Relaxed structures from a DFT study of a Ga vacancy near the interface of HfO2 on GaN(0001)

They can include metastable forms and reference structures, such as a clean host or a free molecule. Learned potentials proposed many of the starting structures, and made any amorphous part.

A periodic cell (Ga74H4Hf36N75O73, charge +2, net moment 1 μB), relaxed in r2SCAN:
262
Lattice="11.4785 0 0 -0.4415 11.47 0 0.3635 -0.1144 23.3649" pbc="T T T"
N 6.76 0.616 0.042
N 1.007 10.495 0.043
N 8.985 2.88 0.125
N 10.313 7.981 0.068
N 0.634 2.034 0.157
N 5.711 3.654 0.178
N 7.067 8.799 0.182
N 4.235 9.569 0.16
N 9.385 11.146 0.226
N 3.686 1.224 0.284
N 8.055 5.805 0.288
N 4.931 6.611 0.295
N 1.964 7.402 0.363
N 2.492 4.406 0.746
Ga 0.588 8.622 0.706
Ga 8.89 9.246 0.659
Ga 2.839 10.784 0.692
Ga 8.532 1.062 0.751
Ga 5.434 1.843 0.841
Ga 7.535 3.997 0.831
Ga 9.885 6.258 0.836
Ga 5.913 10.241 0.808
Ga 0.147 0.219 0.851
Ga 10.755 3.236 0.877
Ga 2.289 2.305 1.014
Ga 4.485 4.892 0.992
Ga 6.721 7.07 0.993
Ga 3.638 7.899 1
N 1.458 4.669 1.463
N 8.535 0.921 2.712
N 1.498 5.312 2.665
N 0.556 8.554 2.717
N 8.96 9.296 2.674
N 2.794 10.812 2.703
N 0.137 0.138 2.773
N 5.445 1.684 2.779
N 10.735 3.174 2.811
N 7.641 3.964 2.785
N 9.864 6.237 2.779
N 5.898 10.123 2.772
N 2.371 2.375 2.901
N 4.574 4.739 2.911
N 6.766 7.014 2.889
N 3.699 7.796 2.904
Ga 1.902 7.314 3.335
Ga 6.786 0.411 3.412
Ga 3.708 1.076 3.436
Ga 8.958 2.672 3.426
Ga 11.133 4.944 3.448
Ga 10.28 8.054 3.384
Ga 7.218 8.834 3.417
Ga 4.138 9.602 3.434
Ga 1.032 10.316 3.389
Ga 9.389 11.068 3.364
Ga 0.562 1.892 3.482
Ga 5.905 3.441 3.468
Ga 8.092 5.728 3.467
Ga 5.006 6.522 3.531
Ga 2.898 4.115 3.561
N 1.869 7.19 5.303
N 10.264 7.989 5.344
N 1.009 10.273 5.347
N 9.392 11.035 5.326
N 6.768 0.342 5.355
N 3.671 1.084 5.372
N 0.556 1.863 5.405
N 8.966 2.629 5.376
N 5.877 3.397 5.399
N 2.774 4.158 5.445
N 11.166 4.926 5.379
N 8.079 5.694 5.403
N 4.989 6.469 5.446
N 7.197 8.764 5.369
N 4.107 9.524 5.377
Ga 0.109 0.061 6.002
Ga 8.526 0.831 6.012
Ga 5.442 1.594 6.003
Ga 2.332 2.338 6.022
Ga 7.648 3.9 6.03
Ga 4.567 4.678 6.046
Ga 1.436 5.44 6.042
Ga 9.842 6.213 6.032
Ga 6.76 6.989 6.049
Ga 3.634 7.735 6.005
Ga 0.55 8.479 5.985
Ga 8.952 9.262 6.025
Ga 5.873 10.025 6.019
Ga 2.772 10.771 6.013
Ga 10.72 3.139 6.053
N 11.577 0.045 7.95
N 5.432 1.547 7.928
N 2.324 2.32 7.947
N 0.531 8.437 7.944
N 2.757 10.733 7.948
N 8.513 0.782 7.96
N 10.719 3.108 8.014
N 7.639 3.857 7.966
N 4.543 4.633 7.965
N 1.425 5.392 7.988
N 9.825 6.163 7.982
N 6.731 6.942 7.995
N 3.616 7.687 7.959
N 8.937 9.222 7.979
N 5.852 9.97 7.961
Ga 6.741 0.269 8.603
Ga 3.666 1.05 8.552
Ga 0.574 1.804 8.617
Ga 8.939 2.554 8.599
Ga 5.859 3.327 8.551
Ga 2.778 4.101 8.557
Ga 8.049 5.652 8.605
Ga 4.952 6.422 8.613
Ga 1.859 7.181 8.611
Ga 10.238 7.944 8.645
Ga 4.089 9.464 8.601
Ga 0.978 10.23 8.555
Ga 9.392 10.987 8.648
Ga 11.135 4.904 8.658
Ga 7.175 8.723 8.665
N 6.731 0.221 10.543
N 3.676 1.024 10.466
N 5.848 3.279 10.464
N 2.802 4.051 10.483
N 8.007 5.606 10.542
N 0.959 10.204 10.484
N 0.593 1.784 10.594
N 8.925 2.496 10.564
N 4.909 6.384 10.573
N 1.823 7.131 10.582
N 10.208 7.905 10.602
N 7.146 8.697 10.617
N 4.06 9.433 10.553
N 9.399 10.956 10.609
N 11.128 4.879 10.663
Ga 2.407 2.283 11.133
Ga 10.695 3.051 11.094
Ga 7.582 3.8 11.059
Ga 4.562 4.552 11.126
Ga 1.499 5.287 11.119
Ga 0.492 8.456 11.116
Ga 2.73 10.73 11.061
Ga 11.604 -0.023 11.237
Ga 8.465 0.682 11.195
Ga 5.429 1.518 11.159
Ga 6.7 6.905 11.171
Ga 3.583 7.673 11.193
Ga 9.722 6.145 11.305
Ga 5.794 9.959 11.286
Ga 8.909 9.182 11.364
O 2.486 10.977 12.845
O 10.586 2.781 12.945
O 7.511 3.61 12.912
O 4.827 4.17 12.943
O 2.079 5.2 12.927
H 8.891 9.269 12.916
O 5.382 1.254 12.95
O 2.532 2.331 13.024
O 6.406 6.802 13.007
O 0.619 8.558 12.99
O 0.329 -0.005 13.115
O 8.291 0.566 13.132
O 9.215 6.23 13.067
O 3.367 7.808 13.076
O 5.639 9.893 13.143
Hf 0.682 1.837 13.937
Hf 8.814 2.413 13.917
Hf 1.488 6.941 13.876
Hf 3.957 0.722 14.123
Hf 6.451 5.01 14.113
Hf 5.102 7.928 14.173
Hf 3.345 4.244 14.315
Hf 1.23 10.102 14.317
O 4.69 5.948 14.63
O 11.383 5.876 14.636
Hf 6.887 10.936 14.637
O 6.811 8.878 14.938
Hf 9.378 6.138 15.003
O 1.475 3.295 15.132
O 8.799 4.058 15.065
O 3.098 10.32 15.11
O 1.89 0.732 15.156
O 10.45 1.744 15.333
O 4.031 2.406 15.444
O 2.365 5.769 15.395
O 5.584 0.274 15.519
O 1.436 8.172 15.461
O 7.757 1.674 15.621
O 7.375 6.3 15.676
O 5.976 4 15.79
O -0.122 10.105 15.801
O 8.543 10.587 15.876
O 4.271 8.228 16.104
O 9.661 7.85 16.236
Hf 0.625 4.784 16.263
Hf 10.631 0.069 16.63
Hf 5.993 2.096 16.67
Hf 7.734 8.583 16.658
O 9.909 5.186 16.793
Hf 4.172 10.226 16.81
Hf 2.499 2.011 16.885
Hf 9.21 3.046 16.942
Hf 2.928 6.972 16.953
O 6.235 10.065 17.063
Hf 0.008 8.49 17.163
O 2.329 4.076 17.3
O 4.462 5.612 17.315
O 0.693 6.434 17.416
Hf 6.468 5.35 17.465
O 3.511 0.291 17.648
O 11.237 3.499 17.554
O 0.864 1.181 17.684
O 7.389 3.372 17.666
O 2.018 8.742 17.869
O 9.734 1.33 18.002
O 6.665 7.396 17.979
O 10.6 10.114 18.149
O 4.082 2.584 18.309
O 6.066 0.822 18.356
O 8.165 9.368 18.629
Hf 10.297 5.564 18.725
O 8.331 5.78 18.742
O 4.43 9.597 18.788
Hf 3.514 4.546 18.904
O 2.931 6.55 19.023
O 10.615 7.541 19.082
Hf 6.357 10.407 19.082
Hf 11.382 2.236 19.184
O 5.605 4.695 19.325
O 9.788 3.631 19.451
Hf 4.229 0.879 19.589
O 1.623 3.479 19.642
Hf 2.896 8.6 19.696
Hf 7.761 7.448 19.777
Hf 9.622 10.315 19.885
O 8.327 0.006 20.341
O 11.332 0.476 20.291
O 2.455 10.513 20.272
O 6.403 8.855 20.458
O 5.222 11.316 20.691
O 5.334 2.304 20.856
O 9.042 8.566 20.938
O 2.658 1.453 21.015
O 9.954 5.793 20.991
O 1.407 7.714 20.958
O 11.212 9.681 21.069
O 7.695 3.203 21.225
Hf 5.844 4.244 21.227
O 3.666 4.567 21.244
O 6.768 6.346 21.24
O 4.015 7.686 21.173
Hf 10.871 7.667 21.239
O 11.257 2.805 21.297
Hf 7.009 1.152 21.355
Hf 1.034 11.213 21.375
Hf 9.6 3.855 21.46
Hf 1.726 3.302 21.62
O 1.042 5.135 21.982
Hf 2.566 6.397 21.964
Hf 5.734 8.044 22.106
H 3.989 1.222 22.633
H 9.787 11.082 22.573
H 8.262 5.905 22.662

A periodic cell (Ga74H4Hf36N75O73, charge +2, net moment 1 μB), relaxed in r2SCAN:
262
Lattice="11.4785 0 0 -0.4415 11.47 0 0.3635 -0.1144 23.3649" pbc="T T T"
N 6.751 0.574 0.056
N 0.599 1.788 0.133
N 9.05 2.813 0.074
N 5.818 3.606 0.11
N 10.333 8.006 0.116
N 1.024 10.411 0.097
N 7.043 8.785 0.183
N 4.189 9.529 0.182
N 3.71 1.203 0.346
N 11.17 4.939 0.292
N 8.077 5.807 0.314
N 4.886 6.621 0.323
N 9.361 11.094 0.259
Ga 8.862 9.241 0.711
Ga 8.525 1.028 0.763
Ga 7.644 3.959 0.817
Ga 0.551 8.664 0.809
Ga 5.889 10.217 0.837
Ga 2.838 10.777 0.766
Ga 0.115 0.101 0.939
Ga 5.452 1.819 0.858
Ga 10.813 3.065 0.855
Ga 9.879 6.311 0.885
Ga 2.21 2.214 0.964
Ga 4.772 4.888 0.983
Ga 6.741 7.076 1.016
Ga 3.578 7.882 1.031
N 8.518 0.911 2.722
N 0.552 8.546 2.749
N 8.931 9.28 2.706
N 2.77 10.83 2.745
N 0.114 0.104 2.839
N 5.434 1.687 2.786
N 2.319 2.424 2.825
N 10.726 3.159 2.789
N 7.628 3.95 2.77
N 4.521 4.725 2.835
N 1.436 5.484 2.842
N 9.83 6.229 2.798
N 5.867 10.114 2.788
N 6.728 7.002 2.902
N 3.618 7.798 2.916
Ga 6.766 0.409 3.427
Ga 3.67 1.133 3.424
Ga 8.962 2.672 3.433
Ga 2.705 4.252 3.436
Ga 11.206 4.963 3.421
Ga 10.257 8.028 3.418
Ga 7.184 8.821 3.448
Ga 1.024 10.303 3.447
Ga 9.359 11.056 3.408
Ga 0.537 1.899 3.487
Ga 5.871 3.444 3.466
Ga 8.081 5.716 3.478
Ga 4.946 6.517 3.518
Ga 1.827 7.209 3.451
Ga 4.1 9.599 3.461
N 6.747 0.349 5.364
N 3.644 1.102 5.358
N 0.541 1.871 5.408
N 8.947 2.631 5.382
N 5.858 3.412 5.388
N 2.76 4.163 5.397
N 11.126 4.923 5.399
N 8.055 5.699 5.41
N 4.954 6.473 5.431
N 1.852 7.24 5.417
N 10.25 7.994 5.37
N 7.174 8.765 5.388
N 4.089 9.533 5.394
N 0.988 10.279 5.386
N 9.368 11.036 5.357
Ga 0.092 0.078 6.019
Ga 8.505 0.842 6.027
Ga 5.416 1.609 5.995
Ga 2.319 2.377 6.009
Ga 7.629 3.906 6.032
Ga 4.516 4.675 6.026
Ga 1.416 5.438 6.022
Ga 9.828 6.205 6.044
Ga 6.729 6.982 6.049
Ga 3.613 7.748 6.041
Ga 0.528 8.492 6.045
Ga 8.934 9.261 6.047
Ga 5.854 10.035 6.031
Ga 2.754 10.79 6.024
Ga 10.703 3.154 6.059
N 5.414 1.564 7.923
N 2.309 2.336 7.945
N 11.563 0.058 7.966
N 8.497 0.795 7.974
N 10.704 3.116 8.027
N 7.624 3.869 7.971
N 4.525 4.644 7.958
N 1.409 5.401 7.993
N 9.807 6.177 8.001
N 6.713 6.951 7.998
N 3.608 7.703 7.99
N 0.505 8.457 7.995
N 8.922 9.231 7.997
N 5.836 9.987 7.969
N 2.742 10.751 7.96
Ga 5.842 3.343 8.55
Ga 6.722 0.289 8.605
Ga 3.649 1.071 8.557
Ga 0.563 1.82 8.623
Ga 8.927 2.569 8.606
Ga 2.759 4.117 8.557
Ga 8.036 5.663 8.611
Ga 4.936 6.428 8.613
Ga 1.841 7.187 8.618
Ga 4.074 9.482 8.612
Ga 0.964 10.248 8.581
Ga 11.124 4.915 8.663
Ga 10.219 7.952 8.677
Ga 7.158 8.736 8.662
Ga 9.379 10.998 8.657
N 6.718 0.244 10.545
N 3.668 1.044 10.475
N 5.841 3.296 10.469
N 2.789 4.069 10.49
N 0.952 10.219 10.512
N 0.587 1.798 10.603
N 8.917 2.514 10.572
N 7.999 5.623 10.556
N 4.897 6.399 10.574
N 1.81 7.145 10.597
N 10.195 7.918 10.638
N 7.135 8.721 10.613
N 4.049 9.453 10.562
N 9.392 10.97 10.618
N 11.119 4.894 10.679
Ga 2.398 2.302 11.139
Ga 10.69 3.065 11.104
Ga 7.576 3.815 11.067
Ga 4.549 4.568 11.118
Ga 1.489 5.304 11.135
Ga 0.484 8.469 11.142
Ga 2.724 10.751 11.074
Ga 8.457 0.7 11.184
Ga 5.418 1.538 11.173
Ga 6.687 6.931 11.151
Ga 3.571 7.691 11.186
Ga 11.596 -0.003 11.251
Ga 9.713 6.155 11.329
Ga 5.784 9.98 11.278
Ga 8.893 9.2 11.376
O 7.53 3.644 12.932
O 4.829 4.202 12.938
O 2.084 5.22 12.949
H 8.855 9.287 12.928
O 2.501 10.999 12.86
O 5.377 1.29 12.971
O 2.539 2.361 13.035
O 10.593 2.784 12.953
O 6.405 6.865 12.988
O 0.627 8.566 13.026
O 0.337 0.013 13.13
O 8.294 0.573 13.114
O 9.23 6.212 13.106
O 3.357 7.842 13.074
O 5.633 9.93 13.137
Hf 8.812 2.411 13.926
Hf 1.527 6.964 13.905
Hf 0.69 1.857 13.955
Hf 3.943 0.765 14.148
Hf 6.45 5.071 14.057
Hf 5.092 7.97 14.164
Hf 3.357 4.252 14.325
Hf 1.244 10.132 14.325
O 4.705 5.996 14.616
Hf 6.872 10.968 14.604
O 11.434 5.891 14.681
O 6.779 8.892 14.935
Hf 9.438 6.09 15.032
O 1.899 0.74 15.148
O 8.925 4.039 15.102
O 3.109 10.35 15.129
O 1.503 3.31 15.163
O 10.451 1.712 15.319
O 2.411 5.785 15.435
O 5.584 0.313 15.533
O 3.993 2.442 15.48
O 1.494 8.174 15.517
O 7.778 1.665 15.593
O 7.433 6.299 15.623
O 6.02 4.021 15.73
O -0.142 10.045 15.78
O 8.506 10.537 15.832
O 4.275 8.282 16.119
Hf 0.683 4.798 16.3
O 9.684 7.813 16.277
Hf 10.617 0.021 16.566
Hf 7.764 8.609 16.615
Hf 5.965 2.145 16.673
Hf 4.195 10.291 16.815
Hf 9.281 3.034 16.948
O 10.008 5.136 16.886
Hf 2.441 2.04 16.987
Hf 2.955 7.049 16.968
O 6.231 10.041 17.084
Hf 0.013 8.486 17.192
O 4.547 5.674 17.26
O 2.369 4.143 17.382
Hf 6.566 5.352 17.373
O 0.776 0.965 17.497
O 11.404 3.358 17.485
O 0.732 6.44 17.489
O 7.449 3.388 17.624
O 3.518 0.371 17.651
O 6.729 7.366 17.918
O 1.994 8.743 17.949
O 9.722 1.258 17.989
O 4.387 2.704 18.142
O 10.559 10.082 18.153
O 6.069 0.777 18.333
O 8.137 9.342 18.651
Hf 3.709 4.617 18.793
Hf 10.456 5.596 18.806
O 4.388 9.652 18.797
O 8.475 5.804 18.854
Hf 11.412 2.022 19.046
O 3.17 6.674 19.076
O 10.676 7.577 19.145
Hf 6.338 10.401 19.089
O 5.818 4.8 19.235
O 2.066 2.315 19.26
O 9.912 3.562 19.389
Hf 4.269 1.001 19.536
Hf 7.707 7.443 19.74
Hf 2.904 8.678 19.747
Hf 9.605 10.262 19.896
O 1.671 4.843 20.129
O 2.311 10.512 20.285
O 8.322 -0.047 20.355
O 11.285 0.448 20.36
O 6.292 8.807 20.438
O 5.468 2.323 20.725
O 5.196 11.335 20.686
O 8.999 8.503 20.937
O 3.959 4.44 21
O 1.367 7.65 20.995
Hf 6.055 4.25 21.099
O 10.22 5.676 21.078
O 11.555 2.885 21.162
Hf 2.034 3.083 21.206
O 7.833 3.146 21.167
O 11.162 9.69 21.177
O 2.936 1.296 21.332
O 6.781 6.343 21.289
O 3.911 7.624 21.332
Hf 10.855 7.693 21.288
Hf 7.024 1.117 21.361
Hf 9.761 3.745 21.389
Hf 2.559 6.072 21.423
Hf 0.994 11.223 21.487
Hf 5.702 8.015 22.123
H 9.795 11.019 22.609
H 3.976 1.135 22.688
H 8.308 5.878 22.68
N 2.206 4.482 22.956
N 1.132 5.212 23.089

A periodic cell (Ga74H4Hf36N75O73, charge +3), relaxed in r2SCAN:
262
Lattice="11.4785 0 0 -0.4415 11.47 0 0.3635 -0.1144 23.3649" pbc="T T T"
N 6.75 0.57 0.057
N 0.607 1.808 0.138
N 9.054 2.814 0.085
N 5.809 3.591 0.113
N 10.26 8.012 0.102
N 1.008 10.411 0.109
N 7.015 8.784 0.174
N 4.179 9.523 0.194
N 11.168 4.968 0.28
N 8.085 5.791 0.304
N 4.952 6.597 0.323
N 9.355 11.104 0.255
N 3.71 1.17 0.355
Ga 8.809 9.262 0.699
Ga 8.522 1.04 0.769
Ga 7.64 3.948 0.82
Ga 5.892 10.237 0.826
Ga 2.825 10.762 0.797
Ga 0.093 0.151 0.943
Ga 5.447 1.809 0.862
Ga 10.823 3.095 0.851
Ga 9.872 6.304 0.89
Ga 0.3 8.823 0.862
Ga 2.22 2.18 0.982
Ga 4.787 4.871 1
Ga 6.79 7.063 1.012
Ga 3.933 7.937 1.157
N 8.516 0.913 2.723
N 0.548 8.551 2.724
N 8.925 9.285 2.698
N 0.11 0.108 2.84
N 5.432 1.683 2.789
N 2.322 2.423 2.833
N 10.729 3.167 2.786
N 7.625 3.95 2.772
N 4.522 4.724 2.847
N 1.438 5.482 2.822
N 9.827 6.231 2.8
N 5.861 10.113 2.786
N 2.766 10.827 2.763
N 6.732 7.003 2.901
N 3.626 7.797 2.953
Ga 6.767 0.41 3.434
Ga 3.672 1.138 3.44
Ga 8.964 2.675 3.436
Ga 2.703 4.253 3.442
Ga 11.208 4.965 3.424
Ga 1.819 7.199 3.443
Ga 10.236 8.023 3.432
Ga 9.353 11.06 3.415
Ga 0.534 1.907 3.496
Ga 5.874 3.436 3.476
Ga 8.082 5.712 3.488
Ga 7.181 8.824 3.457
Ga 4.102 9.626 3.506
Ga 1.021 10.313 3.463
Ga 4.968 6.494 3.556
N 6.747 0.348 5.367
N 3.643 1.103 5.367
N 0.54 1.873 5.411
N 8.949 2.634 5.381
N 5.858 3.411 5.394
N 2.759 4.166 5.398
N 11.128 4.926 5.397
N 8.055 5.7 5.415
N 1.852 7.245 5.403
N 10.25 7.997 5.37
N 7.174 8.766 5.391
N 4.089 9.536 5.418
N 0.986 10.279 5.39
N 9.367 11.037 5.358
N 4.958 6.473 5.452
Ga 0.089 0.082 6.027
Ga 8.505 0.845 6.032
Ga 5.417 1.608 6.005
Ga 2.317 2.381 6.017
Ga 7.629 3.906 6.039
Ga 4.516 4.67 6.039
Ga 1.417 5.441 6.028
Ga 5.86 10.037 6.047
Ga 2.75 10.796 6.041
Ga 10.703 3.158 6.064
Ga 9.829 6.204 6.05
Ga 6.735 6.984 6.065
Ga 3.609 7.747 6.053
Ga 0.528 8.493 6.052
Ga 8.933 9.264 6.055
N 5.415 1.564 7.927
N 2.309 2.338 7.949
N 11.564 0.06 7.968
N 8.498 0.796 7.975
N 10.705 3.118 8.027
N 7.624 3.869 7.973
N 4.525 4.644 7.965
N 1.41 5.404 7.993
N 9.809 6.179 8.002
N 6.714 6.953 8.005
N 3.606 7.703 7.994
N 0.507 8.457 7.995
N 8.923 9.232 7.999
N 5.838 9.987 7.978
N 2.74 10.752 7.97
Ga 6.724 0.29 8.61
Ga 3.65 1.074 8.564
Ga 0.563 1.821 8.628
Ga 8.929 2.57 8.608
Ga 5.842 3.343 8.555
Ga 2.758 4.119 8.564
Ga 8.037 5.663 8.615
Ga 4.936 6.428 8.62
Ga 1.84 7.188 8.627
Ga 4.074 9.482 8.618
Ga 0.962 10.248 8.588
Ga 11.125 4.916 8.666
Ga 10.219 7.954 8.68
Ga 7.16 8.737 8.672
Ga 9.38 10.999 8.661
N 6.719 0.245 10.545
N 3.67 1.046 10.479
N 5.841 3.297 10.471
N 2.789 4.071 10.495
N 0.951 10.219 10.515
N 0.588 1.798 10.606
N 8.919 2.516 10.573
N 7.999 5.624 10.555
N 4.897 6.399 10.578
N 1.809 7.146 10.603
N 10.197 7.92 10.638
N 7.137 8.721 10.619
N 4.049 9.453 10.564
N 9.394 10.969 10.618
N 11.121 4.894 10.677
Ga 2.399 2.304 11.141
Ga 10.692 3.067 11.104
Ga 7.576 3.817 11.063
Ga 4.55 4.569 11.122
Ga 1.488 5.305 11.141
Ga 0.484 8.47 11.147
Ga 2.724 10.752 11.072
Ga 8.459 0.701 11.178
Ga 5.422 1.54 11.174
Ga 6.688 6.93 11.155
Ga 3.572 7.691 11.188
Ga 11.595 -0.003 11.254
Ga 9.716 6.155 11.321
Ga 5.785 9.981 11.277
Ga 8.895 9.201 11.38
O 7.524 3.644 12.926
O 4.827 4.197 12.942
H 8.858 9.29 12.932
O 2.497 11.003 12.856
O 5.392 1.288 12.972
O 2.539 2.364 13.037
O 10.597 2.788 12.954
O 2.082 5.223 12.956
O 6.402 6.857 12.991
O 0.629 8.568 13.031
O 0.334 0.012 13.136
O 8.302 0.574 13.105
O 9.231 6.213 13.095
O 3.357 7.843 13.077
O 5.629 9.933 13.134
Hf 8.811 2.415 13.91
Hf 1.533 6.97 13.908
Hf 0.693 1.858 13.95
Hf 3.951 0.762 14.137
Hf 6.449 5.066 14.06
Hf 5.091 7.962 14.164
Hf 3.355 4.252 14.323
Hf 1.246 10.136 14.322
O 4.701 5.99 14.62
Hf 6.874 10.969 14.582
O 11.435 5.897 14.678
O 6.778 8.894 14.922
Hf 9.435 6.094 15.017
O 1.907 0.739 15.144
O 8.907 4.043 15.089
O 3.117 10.344 15.119
O 1.493 3.305 15.168
O 10.45 1.729 15.327
O 2.411 5.79 15.445
O 5.592 0.307 15.527
O 4.003 2.437 15.468
O 1.49 8.174 15.53
O 7.781 1.663 15.579
O 7.432 6.306 15.617
O 6.021 4.026 15.745
O -0.139 10.05 15.783
O 8.509 10.54 15.821
O 4.27 8.277 16.125
Hf 0.684 4.805 16.29
O 9.688 7.819 16.261
Hf 10.614 0.024 16.559
Hf 7.769 8.611 16.592
Hf 5.976 2.138 16.662
Hf 4.207 10.291 16.799
Hf 9.28 3.03 16.926
O 9.99 5.141 16.864
Hf 2.459 2.025 16.968
Hf 2.957 7.046 16.98
O 6.24 10.032 17.079
Hf 0.004 8.482 17.177
O 4.555 5.693 17.28
O 2.38 4.123 17.356
Hf 6.593 5.347 17.375
O 0.765 1.008 17.474
O 0.724 6.432 17.504
O 3.509 0.346 17.644
O 7.458 3.365 17.616
O 11.387 3.431 17.55
O 6.759 7.364 17.913
O 9.731 1.259 17.989
O 1.985 8.722 17.971
O 4.388 2.678 18.127
O 10.583 10.085 18.157
O 6.056 0.76 18.328
O 8.162 9.345 18.635
Hf 3.724 4.577 18.757
Hf 10.466 5.531 18.79
O 8.462 5.75 18.834
O 4.394 9.646 18.786
Hf 11.415 2.031 19.044
O 3.163 6.653 19.126
O 10.592 7.536 19.143
Hf 6.35 10.394 19.073
O 5.826 4.759 19.221
O 2.088 2.283 19.264
O 9.888 3.537 19.419
Hf 4.251 0.971 19.53
Hf 7.783 7.435 19.695
Hf 2.91 8.707 19.744
Hf 9.61 10.276 19.89
O 1.613 4.809 20.058
O 8.321 -0.047 20.344
O 2.319 10.545 20.266
O 11.29 0.457 20.367
O 6.317 8.777 20.392
O 5.458 2.299 20.722
O 5.195 11.308 20.685
O 3.937 4.412 20.959
O 1.349 7.679 20.971
O 8.994 8.54 20.953
Hf 6.047 4.215 21.078
O 10.193 5.673 21.086
O 11.558 2.889 21.178
Hf 2.04 3.087 21.196
O 7.822 3.126 21.184
O 11.172 9.69 21.168
Hf 2.535 6.076 21.276
O 6.794 6.333 21.256
Hf 10.835 7.688 21.256
Hf 7.017 1.1 21.354
O 2.928 1.295 21.36
Hf 9.756 3.737 21.403
O 3.895 7.638 21.366
Hf 0.987 11.235 21.474
Hf 5.738 7.962 22.047
H 9.787 11.034 22.604
H 3.963 1.107 22.696
H 8.324 5.859 22.669
N 2.182 4.564 22.88
N 1.114 5.281 23.066
